First-principles data

DFT (LDA) predicts that Co2NiAl (No. 225) (remark: doubtful: it includes the strain energy of another functional's geometry) has a heat of formation of -0.26 eV/atom.